Crystal  Space group  Functional  Theoretical smallest direct gap [eV]
CO2  Pa-3  HSE06+D3  8.564
Na2LaYSe4  P2/m, No. 10  r2SCAN-L  2.242